Calculations on a vacancy–tin defect pair (V_O–Sn_Hf) in monoclinic HfO2 (oxygen site having 3 hafnium neighbours, mean distance 2.08 Å, excess of spin-up over spin-down worth 0 μB at charge +2 and 1 μB at charge +1, charge +2 relaxed to a metastable form) with DFT-HSE06 (remark: one charge is never the lowest (negative U); the host also self-traps holes; such energies were too low in their lab check) yield a vertical photoluminescence energy for hole capture at charge +1 of 1.71 eV and a vertical optical ionization energy, hole to the valence band, initial charge state +2 of 4.64 eV.

With DFT-r2SCAN, we obtain for an interstitial germanium atom (Ge_i) in Si (net magnetization 1 μB (q = +1), 0 μB (q = 0), metastable geometry for q = +1) (remark: one charge is never the lowest (negative U); such energies were too low in their lab check) a vertical emission energy for radiative capture of an electron by the defect in charge state +1 of 0.33 eV and a vertical optical ionization energy, hole to the valence band, initial charge state +1 of 0.44 eV.

With DFT-HSE06, we obtain for a vacancy–vacancy defect pair (V_Si–V_N) in beta-Si3N4 (space group No. 176) (at the N site with 3 Si neighbors (average distance 1.73 Å), spin moment 2 μB in the +1 charge state and 1 μB in the 0 charge state) (remark: such energies were too low in their lab check) a vertical emission energy for radiative capture of an electron by the defect in charge state +1 of 3.94 eV, a vertical electron photoionization energy of the defect in charge state 0 of 5.51 eV, a vertical photoluminescence energy for hole capture at charge 0 of 0.26 eV and a vertical optical ionization energy, hole to the valence band, initial charge state +1 of 1.82 eV.

With HISS, we obtain for carbon-site chlorine (Cl_C) in 4H-SiC (C(h) site, total magnetization 0 μ_B (q = +3) and 1 μ_B (q = +2), metastable structure at q = +3) (remark: such values missed their lab check) a vertical emission energy for radiative capture of an electron by the defect in charge state +3 of 1.08 eV, a vertical electron photoionization energy of the defect in charge state +2 of 2.25 eV, a vertical photoluminescence energy for hole capture at charge +2 of 1.43 eV and a vertical optical ionization energy, hole to the valence band, initial charge state +3 of 2.60 eV.

With DFT-r2SCAN, we obtain for nitrogen on a lattice site (N_Ge) in Ge (net magnetization 1 μB (q = 0), 0 μB (q = -1), metastable geometry for q = 0) (remark: such energies were too low in their lab check) a vertical emission energy for radiative capture of an electron by the defect in charge state 0 of 0.07 eV and a vertical optical ionization energy, hole to the valence band, initial charge state 0 of 0.37 eV.

With DFT-HSE06, we obtain for an interstitial tungsten atom (W_i) in GaN (gallium nitride) (net magnetization 0 μB (q = +4), 1 μB (q = +3), metastable geometry for q = +4) (remark: such energies were too low in their lab check) a vertical emission energy for radiative capture of an electron by the defect in charge state +4 of 1.64 eV, a vertical electron photoionization energy of the defect in charge state +3 of 2.97 eV, a vertical photoluminescence energy for hole capture at charge +3 of 0.24 eV and a vertical optical ionization energy, hole to the valence band, initial charge state +4 of 1.57 eV.

With HISS, we obtain for aluminum-site iridium (Ir_Al) in sapphire (Al2O3) (μ_tot(q = 0) = 0 μB, μ_tot(q = -1) = 1 μB) (remark: such values missed their lab check) a vertical emission energy for radiative capture of an electron by the defect in charge state 0 of 0.50 eV, a vertical electron photoionization energy of the defect in charge state -1 of 4.36 eV, a vertical photoluminescence energy for hole capture at charge -1 of 5.09 eV and a vertical optical ionization energy, hole to the valence band, initial charge state 0 of 8.95 eV.